{"compound": "clean AlN(10-10)", "system": "O atom (bonded to H and O; donating an H bond to N) of intact adsorbed H2O2, areal coverage of 1.08 per square nanometer", "method": "r2SCAN ΔSCF on r2SCAN+rVV10 geometries", "remark": "its lab check passed, but had no case like this; at best metastable, as a reacted form is lower; less sure, as electrons probably drifted into a level that the hole pulls down", "EB(O 1s) (adsorbate-free surface E_vac = 0, calibrated to one experimental line) [eV]": 537.29}
{"compound": "SiO2 (amorphous, dried, strained and exposed Si, free OH: 1.4/nm²)", "system": "surface O atom (bonded to Si, and to B of the adsorbate; 0.9 Å below the adsorbate-free surface's top heavy atom) beside reacted BF3 (split into BF2 (on O) and F (on Si)), areal coverage of 0.69 per square nanometer", "method": "r2SCAN ΔSCF on r2SCAN+rVV10 geometries", "remark": "its lab check passed, but had no case like this; one small patch, and a learned potential made the glass; the surface is metastable, as it has a lower form; other products may be lower", "EB(O 1s) (adsorbate-free surface E_vac = 0, calibrated to one experimental line) [eV]": 538.98, "EB(O 1s) − EB(substrate O 1s) [eV]": 0.82, "O 1s initial-state shift vs. the substrate line [eV]": 0.44, "screening component of the substrate-referenced oxygen 1s binding-energy shift [eV]": 0.38}